Simulation summary

## CuFe7C2 [P4/mmm], (001) biaxial strain, ε = -1%
GGA-PBE results
net magnetic moment μ: 1.32 Bohr magnetons per atom

## Mn2Fe2PdNi11 [Amm2], (100) biaxial strain, ε = +1%
GGA-PBEsol results
net magnetic moment μ: 1.21 Bohr magnetons per atom